HSE run on wurtzite OZn (P63mc), Ni atom occupying a Zn lattice site (NiZn), +1 charge state, S = 3/2, near-C3v symmetry finished: total nickel spin population = 2.12 electrons, total oxygen spin population = 0.84 electrons, total zinc spin population = 0.04 electrons